With HSE, we obtain for P substituting for Si neighboring the O vacancy (PSi–VO) in zircon (ZrSiO4) (charge 0, spin 1/2, about Cs symmetry, nucleus: Zr with 7 O at 2.15 to 2.29 Å, with the most spin) (remark: hardly checked against measurements for such a metal; much of the isotropic part may be the PAW potential's error; the isotropic part is numerically unsure by about 3 MHz; the orbital term is left out, and may be large; the isotropic part lacks core polarization) a zirconium-91 principal hyperfine coupling (smallest in magnitude) of 7.92 MHz, a ⁹¹Zr hyperfine interaction tensor eigenvalue of second-largest magnitude of 39.5 MHz and a ⁹¹Zr hyperfine interaction tensor eigenvalue of greatest magnitude of 71.1 MHz.
With HSE, we obtain for Si substituting for Hf neighboring Si substituting for Hf (SiHf–SiHf) in ordered Hf0.5Zr0.5O2 (Pc, No. 7) (polar orthorhombic phase, Hf and Zr in alternate (001) planes, charge +1, spin 1/2, about C1 symmetry, nucleus: Zr with 7 O at 2.04 to 2.33 Å, 2.33 Å from the atom with the most spin) (remark: a lower, rearranged state exists; the isotropic part is numerically unsure by about 3 MHz; the isotropic part lacks core polarization) a zirconium-91 principal hyperfine coupling (smallest in magnitude) of 6.33 MHz, a ⁹¹Zr hyperfine interaction tensor eigenvalue of second-largest magnitude of 6.87 MHz and a ⁹¹Zr hyperfine interaction tensor eigenvalue of greatest magnitude of 7.75 MHz.
With HSE, we obtain for Pd substituting for Zr (PdZr) in baddeleyite (zirconia) (charge +2, spin 1, about C1 symmetry, nucleus: Zr with 7 O at 2.03 to 2.33 Å, 2.33 Å from the atom with the most spin) (remark: hardly checked against measurements for such a metal; a lower, rearranged state exists; the isotropic part is numerically unsure by about 3 MHz; the isotropic part lacks core polarization) a zirconium-91 principal hyperfine coupling (smallest in magnitude) of 7.84 MHz, a ⁹¹Zr hyperfine interaction tensor eigenvalue of second-largest magnitude of 8.82 MHz and a ⁹¹Zr hyperfine interaction tensor eigenvalue of greatest magnitude of 9.47 MHz.